DFT results

SevenNet-0 (machine-learned potential) gives cubic MgNiPtTi (F4̄3m) a lowest zone-center optical phonon frequency (negative if imaginary) of 49.66 1/cm.
MACE-MPA-0 (machine-learned potential) gives orthorhombic ZnPdRuMg₂ (Imm2) (remark: doubtful: it relaxed to a cell whose proportions differ from the given one's by over 8%) a lowest zone-center optical phonon frequency (negative if imaginary) of 17.46 1/cm.